{"compound": "ScAl3N4 (010) [wurtzite (11-20)] on a Ge (110) substrate", "method": "r2SCAN+rVV10", "work of separation per unit area [J m-2]": 1.72, "shortest interatomic distance across the interface [Å]": 1.91, "interface dipole potential [eV]": -1.67}
{"compound": "I4/mmm Hf3Te2(001) on P-6m2 NbN(10-10)", "method": "r2SCAN+rVV10", "work of separation per unit area [J m-2]": 0.51, "shortest interatomic distance across the interface [Å]": 3.11, "Φ(film) − Φ(substrate) [eV]": -1.44}
{"compound": "Co(0001) on LaInO3(100) (orthorhombic perovskite structure)", "method": "r2SCAN+rVV10 with HSE06 band edges", "electron injection barrier [eV]": 1.61}
{"compound": "Zr3GeO8 (103) on a Fe (110) substrate", "method": "r2SCAN+rVV10", "remark": "an idealized interface; this method failed its lab check", "inverse interface capacitance 1/Ci (ions frozen) [m²/F]": -0.7, "excess equivalent oxide thickness Δteq at fixed ionic positions [Å]": -0.2}
{"compound": "crystalline HfWC2/amorphous HfO2, interfacial oxygen 7 nm⁻²", "method": "r²SCAN", "remark": "a learned potential made the glass", "work function Φ of the detached electrode [eV]": 5.255}
{"compound": "KZnF3 (100) covered by trigonal La2O3 (0001)", "method": "r2SCAN+rVV10 with HSE06 band edges", "valence band offset ΔEv (positive if lower in the substrate) [eV]": 1.72, "conduction band offset ΔEc (positive if lower in the substrate) [eV]": 0.62}
{"compound": "cubic GeTe (110) covered by SrBiO3 (010)", "method": "r2SCAN+rVV10 with HSE06 band edges", "valence band offset ΔEv (positive if lower in the substrate) [eV]": -0.88, "conduction band offset ΔEc (positive if lower in the substrate) [eV]": -0.07}
{"compound": "Pnnm NiSb2(010) on P-1 HfZrO4(001) [baddeleyite (001)]", "method": "r2SCAN+rVV10", "remark": "this method failed a lab check: work of separation", "work of separation per unit area [J m-2]": 0.59}
{"compound": "Mg3Sb2 (0001) on a Zn3Mo2O9 (001) substrate", "method": "r2SCAN+rVV10", "work of separation per unit area [J m-2]": 1.15, "shortest interatomic distance across the interface [Å]": 1.98, "interface dipole potential [eV]": 0.37}
{"compound": "MgO (100) on a body-centered cubic W (100) substrate", "method": "r2SCAN+rVV10", "remark": "this method missed its lab check", "bulk static dielectric constant of the film material along the film normal": 9.38, "bulk ε∞ of the film material along the surface normal": 3.01}
{"compound": "PrH2 (110) on a CaP (10-10) substrate", "method": "r2SCAN+rVV10", "remark": "this method failed a lab check: work of separation", "work of separation per unit area [J m-2]": 1.05}
{"compound": "InAlSb (In content 62.5%)/InSb interface, coherently strained to (001)-oriented In0.75Al0.25Sb", "method": "HSE06+SOC", "conduction band offset ΔEc (positive if lower in the first layer) [eV]": -0.392, "valence band offset ΔEv (positive if lower in the second layer) [eV]": -0.187, "calculated band gap of the first layer [eV]": 0.682, "calculated band gap of the second layer [eV]": 0.103}
{"compound": "film of amorphous Al0.6La0.4O1.5 on Ge", "method": "r²SCAN", "remark": "a learned potential made the glass; this method failed its lab check", "dielectric film density [g/cm³]": 4.469, "insulator's high-frequency relative permittivity ε∞": 3.275}
{"compound": "Tl (0001) deposited on C49-type TiSi2 (111)", "method": "r2SCAN+rVV10", "interface separation energy [J m-2]": 1.12, "W_adh (upper limit 2 × metal surface energy) [J m-2]": 0.94, "wetting angle [deg]": 0, "equilibrium interfacial distance d0 [Å]": 2.25}
{"compound": "β-Ga2O3/β-Al1.25In0.25Ga0.5O3 interface, coherently strained to (010)-oriented β-Al1.25In0.5Ga0.25O3", "method": "a dielectric-dependent hybrid+SOC", "remark": "this method failed a lab check: barrier for holes", "valence band offset ΔEv (positive if lower in the second layer) [eV]": 0.146}
{"compound": "Al0.125Ga0.875As0.75P0.25/AlP interface, coherently strained to (001)-oriented GaAs", "method": "HSE06+SOC", "conduction band offset ΔEc (positive if lower in the first layer) [eV]": -0.534, "valence band offset ΔEv (positive if lower in the second layer) [eV]": 0.768, "calculated band gap of the first layer [eV]": 1.652, "calculated band gap of the second layer [eV]": 1.886}